formula	symmetry	method	result
Ba₂CaB₆O₁₂	#167	r2SCAN	mean Ba on-site force constant 94 N/m; mean Ca on-site force constant 139 N/m; mean B on-site force constant 655 N/m; mean O on-site force constant 391 N/m
LaRu₂Al₂B	#123	r2SCAN	mean La on-site force constant 108 N/m; mean Ru on-site force constant 241 N/m; mean Al on-site force constant 133 N/m; mean B on-site force constant 189 N/m
LaPt	#63	r2SCAN	mean La on-site force constant 82 N/m; mean Pt on-site force constant 61 N/m
Tl₂Zr₃OF₁₂	#166	r2SCAN	mean Tl on-site force constant 34 N/m; mean Zr on-site force constant 409 N/m; mean O on-site force constant 265 N/m; mean F on-site force constant 117 N/m
SrCaGaGeN	#11	r2SCAN	mean Sr on-site force constant 75 N/m; mean Ca on-site force constant 94 N/m; mean Ga on-site force constant 186 N/m; mean Ge on-site force constant 110 N/m; mean N on-site force constant 149 N/m
SrSc₂O₄	#227	r2SCAN	mean Sr on-site force constant 177 N/m; mean Sc on-site force constant 226 N/m; mean O on-site force constant 169 N/m
MgZn₃F₈	#8	r2SCAN	mean Mg on-site force constant 193 N/m; mean Zn on-site force constant 186 N/m; mean F on-site force constant 117 N/m
AgInSiSe₄	#82	r²SCAN+rVV10	mean Ag on-site force constant 52 N/m; mean In on-site force constant 140 N/m; mean Si on-site force constant 240 N/m; mean Se on-site force constant 134 N/m